DFT results

compound; space group; case; measured; functional; result
monoclinic Zr3SnSi4S2O14; #6; -; -; LDA; average electron effective mass 0.77 m₀
Co4GeSi3; Pm; -; -; PBEsol; "DOS within ~0.4 eV of EF 0.567 states/eV per atom; spin polarization near the Fermi level -8.13 %; max. atomic spin moment ms 0.211 μB"
WSSe; -; nanosheet; -; PBE; ionization potential (IP) 5.3 eV
monoclinic Ga2Al2NAsP2; #8; -; -; MACE-MPA-0 (machine-learned potential); formation energy -0.5 eV atom⁻¹
GaBNSb; R3m; (11-20) surface, 7.0 Å film; -; PBEsol; γ_surf 0.5 J m⁻²
ilmenite-type magnesium metastannate; #148; Na replacing Mg, substituted fraction x = 1/8; MgSnO3 (phase not stated): optical gap = 3.38 eV (film, direct allowed, spray-deposited from 1:1 Mg:Sn solution, annealed at 500 C, Tauc plot); PBEsol; "calculated largest energy gap near the Fermi level 2.659 eV; calculated E_LUMO − E_HOMO 0.000 eV"
TiSi; Cmmm; (100) surface, 7.3 Å film; -; LDA; electron work function 4.1 eV
α-platinum dioxide; #164; nanosheet, thickness of 5 layers; -; r2SCAN; ionization potential (IP) 7.3 eV